tetragonal lithium aluminum telluride (No. 115); HSEsol; calculated band gap: 2.4 eV